Computed values

crystal  space group  method  result
NpY3Na3Te8  R-3m  r²SCAN+rVV10  electrons per atom (filled shells, Y 4d) 1.8; electrons per atom (filled shells, Np 6d) 2.3; electrons per atom (filled shells, Np 5f) 4.0; band centre from the valence band top (filled shells, Np 5f) -0.87 eV; electrons per atom (filled shells, Te 5s) 1.7; band centre from the valence band top (filled shells, Te 5s) -10.10 eV
CsSbPoO6  Imma  r2SCAN meta-GGA  electrons per atom (filled shells, Cs 5p) 6.0; band centre from the valence band top (filled shells, Cs 5p) -5.61 eV; electrons per atom (filled shells, Sb 5s) 0.6; band centre from the valence band top (filled shells, Sb 5s) -7.92 eV; electrons per atom (filled shells, Sb 5p) 1.1; band centre from the valence band top (filled shells, Sb 5p) -4.55 eV
Co3La4O10  Fmm2  r²SCAN+U  electrons per atom (filled shells, O 2p) 4.9; band centre from the Fermi level (filled shells, O 2p) -3.62 eV
Pt2CaSi4  Pnma  r2SCAN meta-GGA  electrons per atom (filled shells, Pt 5d) 8.9; band centre from the Fermi level (filled shells, Pt 5d) -5.25 eV; electrons per atom (filled shells, Si 3p) 2.9; band centre from the Fermi level (filled shells, Si 3p) -4.69 eV
C16H16N2O5Zn  P-1  r²SCAN+rVV10  electrons per atom (filled shells, C 2p) 2.7; band centre from the valence band top (filled shells, C 2p) -4.56 eV; electrons per atom (filled shells, O 2p) 4.8; band centre from the valence band top (filled shells, O 2p) -2.62 eV
fcc Ni  -  r2SCAN meta-GGA  electrons per atom (filled shells, Ni 3d) 8.8; band centre from the Fermi level (filled shells, Ni 3d) -2.44 eV
Sr2Cu2Al  C2/c  r2SCAN meta-GGA  electrons per atom (filled shells, Cu 3d) 9.8; band centre from the Fermi level (filled shells, Cu 3d) -2.98 eV; electrons per atom (filled shells, Al 3p) 3.2; band centre from the Fermi level (filled shells, Al 3p) -1.89 eV
KNd(SO4)2  P21/c  r2SCAN meta-GGA  electrons per atom (filled shells, K 3p) 6.0; band centre from the valence band top (filled shells, K 3p) -10.51 eV; electrons per atom (filled shells, Nd 5d) 1.1; band centre from the valence band top (filled shells, Nd 5d) -3.92 eV; electrons per atom (filled shells, S 3p) 1.2; band centre from the valence band top (filled shells, S 3p) -6.04 eV